First-principles data

At the r²SCAN level, Clᵢ diffusion in cubic V (vanadium) (Im3̄m) (at the top of the highest barrier on the 3D diffusion pathway, 8 V neighboring Cl) (remark: run without spin, though r2SCAN would give the crystal moments) shows a vibrational energy ħω of Cl in the fixed host (lower of two modes across the path) of 51 meV and a vibrational energy ħω of Cl in the fixed host (higher of two modes across the path) of 51 meV.
At the G0W0@ωB97X-D3(BJ)//ωB97X-D3(BJ) level, gaseous AsClBr (name: bromochloroarsenic) (remark: not checked against measurements) shows a binding energy of occupied level 1 (counted from the highest, with levels of like energy grouped) of 8.8 eV, a binding energy of occupied level 2 (counted from the highest, with levels of like energy grouped) of 11.0 eV, a binding energy of occupied level 3 (counted from the highest, with levels of like energy grouped) of 11.2 eV, a binding energy of occupied level 4 (counted from the highest, with levels of like energy grouped) of 11.3 eV, a binding energy of occupied level 5 (counted from the highest, with levels of like energy grouped) of 11.6 eV and a binding energy of occupied level 6 (counted from the highest, with levels of like energy grouped) of 12.5 eV.